With HSE06, we obtain for a film with its surfaces parallel to the (110) planes of Ag1 Rh1 Ti4 (thickness ≈ 8 Å) (remark: doubtful: the cells may be in different spin or electronic states, so their differences needn't come from the stated change) a density of states within about 0.2 eV of the Fermi level of 0.651 states/eV per atom.
Calculations on Ge3 Ir2 Ti3 (space group P-62m, no. 189) with LDA yield a density of states within about 0.4 eV of the Fermi level of 0.620 states/eV per atom.
Calculations on Ba2 Ni1 Zn1 (space group R3m, no. 160) with HSE06 yield a density of states within about 0.2 eV of the Fermi level of 0.595 states/eV per atom and a mean Fermi velocity of 3.774 10⁵ m/s.
Calculations on Cu1 In2 (space group I41/acd, no. 142) with HSEsol yield a density of states within about 0.4 eV of the Fermi level of 0.259 states/eV per atom.
Calculations on Ag incorporated on the Ta sublattice in Ni1 O6 Ta2 (space group P42/mnm, no. 136) (12.5% Ag-doped) with HSE06 yield a calculated widest gap near the Fermi level of 1.409 eV, a calculated gap between filled and empty levels of 1.031 eV, a net spin moment of the cell of 8 μB and a largest spin moment on one atom of 1.762 μB.
Calculations on As3 Sc8 Se4 (space group C2/m, no. 12) with r2SCAN+D3(BJ)-ATM yield a density of states within about 0.4 eV of the Fermi level of 0.461 states/eV per atom.
Calculations on a neutral Na vacancy (site 2 of 2) in Na2AcBiSe4 (space group P2/m) (32-atom cell) with PBEsol yield a calculated widest gap near the Fermi level of 1.383 eV and a calculated gap between filled and empty levels of 0.000 eV.
Calculations on a neutral O self-interstitial in Ba3 La1 O9 Ru2 (space group P63/mmc, no. 194) (30-atom simulation cell) with PBEsol0 yield a calculated widest gap near the Fermi level of 1.727 eV, a calculated gap between filled and empty levels of 1.727 eV, a net spin moment of the cell of 8 μB and a largest spin moment on one atom of 1.581 μB.
Calculations on Ga2 In2 S3 Te3 (space group Cm, no. 8) with SevenNet-l3i5+D3(BJ) (machine-learned potential) yield a shear modulus (Hill average) of 10.77 GPa, a Young's modulus (Hill average) of 28.65 GPa, a highest zone-centre vibration of the computed cell of 299.2 cm⁻¹, an energy of mixing from InGaS3 and InGaTe3 in the Cmc21 structure of 32.05 meV/atom and a Poisson's ratio (Hill average) of 0.331.
With HSE06, we obtain for Ba3Au (space group Cmcm) a density of states within about 0.2 eV of the Fermi level of 1.092 states/eV per atom.
Calculations on Ba1 Ga1 Zn3 (space group I4mm, no. 107) with PET-MAD-S 1.6 (machine-learned potential) yield an elastic constant C44 of 29.19 GPa, a Poisson's ratio (Hill average) of 0.300, a longitudinal speed of sound in a polycrystal of 3.477 km/s, a transverse speed of sound in a polycrystal of 1.857 km/s and an elastic Debye temperature of 221.4 K.
With HSE06, we obtain for the (010) surface of Cd2HgTe3 (space group Pmn21) (13.8 Å film) a calculated smallest direct gap of 1.756 eV.